First-principles data

crystal & space group & case & theory & remark & hole eff. mass (directional harmonic avg.) [m_0] \\
\hline
monoclinic SnGe4C & P21, no. 4 & - & DFT-r2SCAN & - & 0.163 \\
In3GaAl4O12 & R3 & at 10 GPa & DFT-PBEsol & doubtful & 2.649 \\
rhombohedral Al4C3 & - & +4.5% (0001) biaxial strain, out-of-plane dimension fixed & DFT-PBEsol & - & 0.623 \\
hexagonal BN & - & at 4.5 GPa & rev-vdW-DF2 & doubtful & 0.866 \\